First-principles data

TaW3Mo2N6 in P3m1, neutral N vacancy (site 3 of 6), 48-atom cell by r2SCAN -> density of states within about 0.4 eV of the Fermi energy 0.627 states/eV per atom
CoGaMo in F-43m, Re$_\text{Mo}$ center, 1 out of 8 by optB88-vdW -> theoretical highest occupied to lowest unoccupied eigenvalue gap 0.000 eV
ordered CaZn$_{2}$In$_{0.5}$Ga$_{1.5}$ in C222, Sn$_\text{Zn}$ center (site 1 of 3), 1 out of 12 by optB88-vdW (remark: doubtful: it includes the strain energy of another functional's geometry) -> energy of substitution 0.35 eV
As$_{2}$BaMg$_{2}$O$_{8}$ in R-3, neutral V$_\text{O}$ center (4-fold site), 52-atom host supercell, chemical potentials taken from the elemental phases by MACE-MPA-0 (machine-learned potential) -> energy of formation 2.33 eV
AgSn2 in I4/mmm, Ga substituting for Sn, 1 in 18 by r2SCAN -> density of states within about 0.4 eV of the Fermi energy 0.369 states/eV per atom
AlTi$_{2}$ in P6$_{3}$/mmc, neutral V$_\text{Ti}$ center (14-fold site), 36-atom host supercell by r2SCAN -> average outward breathing displacement of the defect's nearest neighbours -0.011 Å, maximum displacement of a host atom from its unrelaxed position 0.287 Å
double perovskite Ca$_{2}$FeO$_{6}$Re(010) surface, slab thickness = 8.3 Å by r2SCAN (remark: doubtful) -> highest spin moment of any atom 3.811 μ_B
Al$_{2}$C$_{4}$Ta$_{5}$Ti in P3m1, Ga$_\text{Al}$ center (next to 6 Al and 6 Ta), 1 out of 8 by r2SCAN -> density of states within about 0.4 eV of the Fermi energy 0.272 states/eV per atom
AuAg2In in I4/mmm, (100) surface, 4.1 Å film by PBEsol (remark: doubtful) -> electron work function 4.31 eV
AlAsSe$_{3}$ in C2/m, neutral Ar$_\text{i}$ center, 30-atom host supercell by HSE06+D3(BJ) -> theoretical widest gap in the density of states around E$_{F}$ 1.609 eV, theoretical highest occupied to lowest unoccupied eigenvalue gap 1.609 eV
Ba$_{4}$O$_{12}$Sn$_{3}$Sr in Im-3m, neutral Sn$_\text{i}$ center, 40-atom host supercell by PBEsol -> maximum displacement of a host atom from its unrelaxed position 0.751 Å
BeZnTe2 in P3m1, (11-20) surface, 4.1 Å film by HSE06 -> VBM depth below vacuum 6.33 eV